First-principles data

Formula & Case & Theory & Remark & Quadrupolar coupling constant of ⁹¹Zr [MHz] & η_EFG & Integrated spin magnetization in the atom's Voronoi volume [electrons] & Atomic s spin population ρ_s (PAW sphere) [electrons] & Site-projected net spin of p character (PAW sphere) [electrons] & d-orbital spin population in the atom's PAW sphere [electrons] \\
\hline
monoclinic zirconium(IV) oxide & silver substituting for zirconium, charge +2, spin 1/2, about C1 symmetry, nucleus: Zr with 7 O at 2.03 to 2.28 Å, 2.17 Å from the atom with the most spin & HSE06 & a lower, rearranged state exists & -22.0 & 0.48 & -0.013 & -0.002 & -0.001 & -0.009 \\